Calculated properties

crystal & space group & case & method & remark & defect formation enthalpy ΔHf [eV] \\
\hline
cubic perovskite CsMnCl3 & - & neutral H_{i} defect, 30-atom supercell, elemental reference states & GGA-PBEsol & - & 1.57 \\
monoclinic Ge7SSe5Te & Cm & neutral H_{i} defect, 42-atom supercell, elemental reference states & r²SCAN & doubtful: it includes the strain energy of another functional's geometry & 1.34 \\
tetragonal zirconium lead oxide Zr3PbO8 & I-42m & neutral V_{O} defect (3-fold site), 24-atom supercell, elemental reference states & MACE-MPA-0+D3(BJ) (machine-learned potential) & - & 1.69 \\
monoclinic ordered TlBr0.6I0.4 & C2/m & neutral V_{Tl} defect (next to 4 Br, 2 I and 1 Tl), 30-atom supercell, elemental reference states & GGA-PBEsol & - & 1.62 \\
rhombohedral intermetallic WCr7 & R-3m & neutral H_{i} defect, Cr-rich limit, 32-atom supercell & r²SCAN & doubtful: the cells may be in different spin or electronic states, so their differences needn't come from the stated change & -4.02 \\
trigonal Ta2W2S7Te & P3m1 & neutral Te_{S} defect (site 3 of 7), 36-atom supercell, elemental reference states & r²SCAN+D3(BJ) & - & 1.30 \\
Hg2Zn6S5Se3 & R3m & neutral S vacancy (site 1 of 5), 48-atom cell, from the pure elements & optPBE-vdW & doubtful: it includes the strain energy of another functional's geometry & 0.33 \\
orthorhombic In5Ga2P2As5 & Imm2 & neutral As_{In} defect (next to 3 As and 1 P), 28-atom supercell, elemental reference states & DFT-LDA & doubtful: it includes the strain energy of another functional's geometry & 1.70 \\
trigonal Ti6NO2 & P-31m & neutral O_{i} defect, 27-atom supercell, elemental reference states & BLYP & doubtful: it includes the strain energy of another functional's geometry & -4.75 \\
NaSrTa2O6 & Cmmm & neutral O interstitial, 30-atom cell, from the pure elements & SevenNet-l3i5 (machine-learned potential) & - & -0.87 \\
trigonal Hf2Sn2S3Se5 & P3m1 & neutral Se_{Sn} defect (next to 6 Se), 36-atom supercell, elemental reference states & revTPSS & doubtful: it includes the strain energy of another functional's geometry & 1.71 \\
rhombohedral intermetallic MgTi2Pd4Zn & R-3m & neutral Pd_{Mg} defect, 32-atom supercell, elemental reference states & HSE & doubtful: it includes the strain energy of another functional's geometry & 0.24 \\
rhombohedral ordered Hg0.25Zn0.75S & R3m & neutral V_{S} defect (site 4 of 8), 48-atom supercell, elemental reference states & r²SCAN+SOC & doubtful: it includes the strain energy of another functional's geometry & 4.27 \\
trigonal intermetallic Ti6GaSn2 & P31m & neutral H_{i} defect, 27-atom supercell, elemental reference states & r²SCAN & - & -0.68 \\
tetragonal intermetallic Mn3Co4Al & I4/mmm & neutral Mn_{Co} defect, 32-atom supercell, elemental reference states & SevenNet-0 (machine-learned potential) & doubtful: it relaxed to a cell whose proportions differ from the given one's by over 8% & 0.22 \\
monoclinic ordered Mg0.75Zn0.25O & C2/m & neutral Zn_{i} defect, 32-atom supercell, elemental reference states & WC & doubtful: it includes the strain energy of another functional's geometry & 5.51 \\
PtSeTe & P-3m1 & neutral Pt vacancy (next to 3 Se and 3 Te), 36-atom cell, from the pure elements & TM & doubtful: it includes the strain energy of another functional's geometry & 1.88 \\
tetragonal intermetallic ScZrBi & I4/mmm & neutral V_{Sc} defect, 30-atom supercell, elemental reference states & BEEF-vdW & doubtful: it includes the strain energy of another functional's geometry & 1.30 \\
tetragonal ordered In0.25Ga0.75N & P-4m2 & neutral V_{In} defect, 32-atom supercell, elemental reference states & GGA-PBEsol & - & 5.87 \\
tetragonal ordered In0.5Al0.5P & P-4m2 & neutral P_{In} defect, 32-atom supercell, elemental reference states & DFT-LDA & doubtful: it includes the strain energy of another functional's geometry & 2.25 \\
hexagonal lanthanum palladium silicide La2PdSi3 & P6/mmm & neutral La_{i} defect, 24-atom supercell, elemental reference states & HSE & doubtful: it includes the strain energy of another functional's geometry & 4.26 \\
hexagonal intermetallic Ta6Ga5 & P6_3/mmc & neutral V_{Ga} defect (next to 8 Ta), Ta-rich limit, 44-atom supercell & HSE & doubtful: it includes the strain energy of another functional's geometry & 2.55 \\
Hf3S2Se3Te & Cm & neutral Te-on-Se antisite (site 1 of 3), 27-atom cell, from the pure elements & N12 & doubtful: it includes the strain energy of another functional's geometry & 0.69 \\
orthorhombic intermetallic PtAgCuAl3 & Pmm2 & neutral V_{Al} defect (site 1 of 3), 24-atom supercell, elemental reference states & r²SCAN & doubtful & 2.44 \\
Cu4GaP10 & R3m & neutral P vacancy (site 2 of 4), 30-atom cell, from the pure elements & GGA-PBEsol & - & 1.41 \\
monoclinic La4SbP2Se & P2/m & neutral P_{i} defect, 32-atom supercell, elemental reference states & GGA-PBEsol & - & 1.26 \\
triclinic ordered Sn0.125Ge0.3125Si0.5625 & P1 & neutral V_{Si} defect (site 2 of 9), 32-atom supercell, elemental reference states & PET-OMat-S (machine-learned potential) & - & 1.61 \\
CsBC4N4 & I41/a & neutral Cs vacancy, 40-atom cell, from the pure elements & r²SCAN & - & 7.80 \\
hexagonal zirconium niobium germanide Zr3Nb2Ge3 & P6_3/mcm & neutral Zr_{Nb} defect, 32-atom supercell, elemental reference states & optB88-vdW & doubtful: it includes the strain energy of another functional's geometry & -0.36 \\
PtPd4InGe & P4/mmm & neutral In-on-Pd antisite, 28-atom cell, from the pure elements & r²SCAN+rVV10 & - & 0.18 \\
Y2Ir3Zn & R-3m & neutral Y vacancy, 24-atom cell, from the pure elements & MACE-MPA-0 (machine-learned potential) & - & 2.33 \\
orthorhombic titanium vanadium oxide TiVO4 & Pmc2_1 & neutral v_{O} defect (next to 2 Ti and 1 V), 24-atom supercell, elemental reference states & r²SCAN+D3(BJ) & doubtful: it includes the strain energy of another functional's geometry & 5.03 \\